First-principles data

- NiCoO2 [R-3m], (0001)-plane biaxial strain: +1.2%: r²SCAN lowest optical phonon at the zone centre (negative if imaginary) 195.8 cm⁻¹
- Pb2CdSn2S5 [R-3m], (0001)-plane biaxial strain: -1.5%: r²SCAN lowest optical phonon at the zone centre (negative if imaginary) 27.53 cm⁻¹
- magnesium thioaluminate [P-42m]: r²SCAN lowest optical phonon at the zone centre (negative if imaginary) 138.3 cm⁻¹
- Mg2SnSiN4 [I-42m]: r2SCAN+D3(BJ) lowest optical phonon at the zone centre (negative if imaginary) 211.4 cm⁻¹, mean electronic relative permittivity 4.908, long-wavelength refractive index (mean over directions) 2.215, birefringence (extraordinary less ordinary index) -0.172
- Sc2Te [I4/mmm], (001)-plane biaxial strain: -3%: GGA-PBEsol lowest optical phonon at the zone centre (negative if imaginary) 91.98 cm⁻¹
- CaLaRu2Sn2 [P4mm]: MACE-MPA-0 (machine-learned potential) lowest optical phonon at the zone centre (negative if imaginary) 73.00 cm⁻¹
- InSnSb [P3m1], uniaxial strain ∥ [0001]: -1.5%: r²SCAN lowest optical phonon at the zone centre (negative if imaginary) 76.91 cm⁻¹
- Sn5GeSi3C3 [Cm], -1% biaxial strain in the (010) plane: CHGNet 0.3.0 (machine-learned potential) lowest optical phonon at the zone centre (negative if imaginary) 41.78 cm⁻¹